Calculated properties

With HISS, we obtain for CaYIr2Ga in Imm2 a calculated band gap of 0.00 eV. With r²SCAN+SOC, we obtain for YZn2Si in Amm2 an average volume per atom of 17.9 Å^3/atom. With optB88-vdW+U, we obtain for SrCoCu2O4 in P4/mmm a magnetic moment of 0.32 μB/atom. Calculations on Ni2Ag3 in R-3m with r2SCAN (remark: without LO-TO splitting) yield a highest phonon wavenumber at q = 0 (without LO–TO splitting) of 230 cm^-1. With HSE06, we obtain for KLi2Sb in R3m a heat of formation of -0.63 eV/atom. With PBEsol, we obtain for CoPdCu2N in P4/mmm (-4.5% biaxial strain in the (001) plane) (remark: without LO-TO splitting) a highest phonon wavenumber at q = 0 (without LO–TO splitting) of 727 cm^-1. Calculations on V3Fe5 in R32 (on the lattice of Mn3Fe5) with PBEsol (remark: doubtful: two programs disagree under PBEsol) yield a spin polarization P close to the Fermi level of -15.82 % and a highest spin moment of any atom of 0.510 Bohr magnetons. Calculations on CaHN in Pnma with r²SCAN+D4 yield a static relative permittivity of 25.8. Calculations on Cr5Cu in P2/m with HSE12 yield a mean density of states in a window of roughly ±0.4 eV centred on EF of 0.516 states/eV per atom. Calculations on V3S4Se2 in P3m1 with LDA (remark: doubtful: it includes the strain energy of another functional's geometry) yield a heat of formation of -0.91 eV/atom. Calculations on CaMnF6 in R-3 (-3% uniaxial strain along [0001]) with HISS yield a magnetic moment of 0.38 μB/atom. With HSE06, we obtain for Sn2Pb2S2TeSe in Pm a calculated smallest valence-to-conduction band gap at the same k-point of 1.268 eV.